Simulation summary

Compound & Space group & System & Functional & Remark & Surface energy [J/m2] \\
\hline
(11-20) trigonal ordered In₀.₅Al₀.₅P₀.₅As₀.₅ surface & P3m1, No. 156 & 8.2 Å thick layer & rev-vdW-DF2 & doubtful: it includes the strain energy of another functional's geometry & 0.61 \\